First-principles data

a-InGaO (In:Ga = 1:2), O atom (bonded to 3 Ga; 2.76 Å from the defect) at an O vacancy (charge 0; the missing O was bonded to 2 In and 1 Ga; nearest metals Ga at 1.5 Å, In at 1.8 Å, In at 2.3 Å, Ga at 3.4 Å and Ga at 3.4 Å)
functional: HSE06 on r2SCAN geometries
remark: such values missed their lab check; a learned potential made the glass
oxygen-17 quadrupolar coupling C_Q: 6.45 MHz

a-GaZnO (Ga:Zn = 5:1), O atom (bonded to 3 Ga; 3.50 Å from the defect) at interstitial H (charge +1; as a hydroxyl; nearest metals Ga at 2.4 Å, Zn at 2.6 Å, Ga at 2.6 Å, Zn at 3.1 Å and Ga at 3.1 Å)
functional: DFT-r2SCAN
remark: such values missed their lab check; a learned potential made the glass; includes a lasting rearrangement of the glass
oxygen-17 quadrupolar coupling C_Q: 5.80 MHz
asymmetry ηQ of the quadrupole coupling tensor: 0.14

a-InGaZnO (In:Ga:Zn = 2:3:1), O atom (bonded to 2 In and 1 Ga at 1.84 to 2.25 Å), sample 6, generated by quenching, no defect introduced
functional: DFT-r2SCAN
remark: such values missed their lab check; a learned potential made the glass
oxygen-17 quadrupolar coupling C_Q: 4.45 MHz
asymmetry ηQ of the quadrupole coupling tensor: 0.89

amorphous Ga-Zn oxide (Ga:Zn = 1:2), O atom (bonded to 2 Ga and 2 Zn; 3.86 Å from the defect) at interstitial H (charge +1; as a hydroxyl; nearest metals Zn at 2.5 Å, Ga at 2.5 Å, Zn at 2.6 Å, Zn at 2.9 Å and Zn at 3.1 Å)
functional: LAK on r2SCAN geometries
remark: such values missed their lab check; a learned potential made the glass
oxygen-17 quadrupolar coupling C_Q: -3.14 MHz

a-InZnO (In:Zn = 2:1), O atom (bonded to 4 In; 2.81 Å from the defect) at interstitial H (charge -1; as a hydroxyl; nearest metals Zn at 2.4 Å, In at 2.6 Å, In at 2.7 Å, Zn at 2.8 Å and In at 2.9 Å)
functional: LAK on r2SCAN geometries
remark: such values missed their lab check; a learned potential made the glass; it may ionize in a larger cell; metals trap two of the electrons, and in HSE06 such forms are almost never as stable as charge +1; includes a lasting rearrangement of the glass
oxygen-17 quadrupolar coupling C_Q: -0.65 MHz

a-GaZnO (Ga:Zn = 2:1), O atom (bonded to 3 Ga at 1.86 to 1.91 Å), sample 4, generated by quenching, no defect introduced
functional: HSE06 on r2SCAN geometries
remark: such values missed their lab check; a learned potential made the glass
oxygen-17 quadrupolar coupling C_Q: 4.13 MHz

a-InGaZnO (In:Ga:Zn = 2:1:3), O atom (bonded to 2 In and 1 Zn at 1.97 to 2.13 Å), sample 6, generated by quenching, no defect introduced
functional: HSE06 on r2SCAN geometries
remark: such values missed their lab check; a learned potential made the glass
oxygen-17 quadrupolar coupling C_Q: 5.98 MHz

a-InGaO (In:Ga = 1:5), O atom (bonded to 1 In and 2 Ga; 3.09 Å from the defect) at interstitial H (charge -1; as a hydroxyl; nearest metals Ga at 2.6 Å, Ga at 2.7 Å, Ga at 2.8 Å, Ga at 2.9 Å and Ga at 3.0 Å)
functional: LAK on r2SCAN geometries
remark: such values missed their lab check; a learned potential made the glass; metals trap two of the electrons, and in HSE06 such forms are almost never as stable as charge +1; includes a lasting rearrangement of the glass
oxygen-17 quadrupolar coupling C_Q: 5.30 MHz

a-GaZnO (Ga:Zn = 1:1), O atom (bonded to 1 Ga and 3 Zn; 3.12 Å from the defect) at an O vacancy with one H 2.2 Å away (charge -1; as H on metal; the missing O was bonded to 1 Ga and 3 Zn; the metals nearest to the vacant site are Zn at 1.5 Å, Zn at 1.9 Å, Zn at 2.1 Å, Ga at 2.3 Å and Ga at 3.4 Å)
functional: HSE06 on r2SCAN geometries
remark: such values missed their lab check; a learned potential made the glass; the structure isn't a minimum in HSE06; metals trap two of the electrons; the sign means little, as η is near 1
oxygen-17 quadrupolar coupling C_Q: -2.11 MHz

a-InGaZnO (In:Ga:Zn = 1:4:1), O atom (bonded to 1 In and 2 Ga; 2.75 Å from the defect) at an O vacancy (charge +2; the missing O was bonded to 1 In, 2 Ga and 1 Zn; nearest metals In at 2.4 Å, Ga at 2.5 Å, Zn at 2.7 Å, Ga at 2.8 Å and Zn at 3.2 Å)
functional: HSE06 on r2SCAN geometries
remark: such values missed their lab check; a learned potential made the glass; includes a lasting rearrangement of the glass; the sign means little, as η is near 1
oxygen-17 quadrupolar coupling C_Q: 4.98 MHz

a-InGaZnO (In:Ga:Zn = 3:2:1), O atom (bonded to 3 In and 1 Zn; 2.94 Å from the defect) at an O vacancy with one H 2.0 Å away (charge -1; as H on metal; the missing O was bonded to 3 In and 1 Ga; the metals nearest to the vacant site are Ga at 1.8 Å, In at 1.8 Å, In at 2.2 Å, In at 2.4 Å and Ga at 3.8 Å)
functional: LAK on r2SCAN geometries
remark: such values missed their lab check; a learned potential made the glass; it may ionize in a larger cell; metals trap two of the electrons, and in HSE06 such forms are almost never as stable as charge +1
oxygen-17 quadrupolar coupling C_Q: 3.55 MHz

a-InGaZnO (In:Ga:Zn = 3:1:1), O atom (bonded to 2 In, 1 Ga and 1 Zn; 4.00 Å from the defect) at interstitial H (charge -1; as H on metal; nearest metals In at 1.9 Å, In at 2.0 Å, Zn at 2.7 Å, Ga at 2.9 Å and In at 3.4 Å)
functional: HSE06 on r2SCAN geometries
remark: such values missed their lab check; a learned potential made the glass; usually not the lowest form at this charge
oxygen-17 quadrupolar coupling C_Q: 2.86 MHz

a-InGaO (In:Ga = 3:1), O atom (bonded to 5 In; to 4 In without the defect; 3.02 Å from the defect) at an O vacancy holding one H (charge -1; as H on metal; the missing O was bonded to 3 In and 1 Ga; nearest metals Ga at 1.7 Å, In at 1.9 Å, In at 2.4 Å, In at 2.5 Å and In at 3.6 Å)
functional: HSE06 on r2SCAN geometries
remark: such values missed their lab check; a learned potential made the glass; it may ionize in a larger cell; metals trap two of the electrons, and in HSE06 such forms are almost never as stable as charge +1
oxygen-17 quadrupolar coupling C_Q: 2.30 MHz

amorphous In-Ga oxide (In:Ga = 2:1), O atom (bonded to 1 In and 2 Ga at 1.85 to 2.26 Å), defect-free, quenched sample 3
functional: DFT-r2SCAN
remark: such values missed their lab check; a learned potential made the glass
oxygen-17 quadrupolar coupling C_Q: 3.03 MHz
asymmetry ηQ of the quadrupole coupling tensor: 0.82

a-InZnO (In:Zn = 5:1), O atom (bonded to 4 In; 2.99 Å from the defect) at an O vacancy holding one H (charge -1; as H on metal; the missing O was bonded to 4 In; nearest metals In at 1.9 Å, In at 2.0 Å, In at 2.3 Å, In at 2.9 Å and Zn at 3.7 Å)
functional: LAK on r2SCAN geometries
remark: such values missed their lab check; a learned potential made the glass; it may ionize in a larger cell; metals trap two of the electrons, and in HSE06 such forms are almost never as stable as charge +1
oxygen-17 quadrupolar coupling C_Q: -2.12 MHz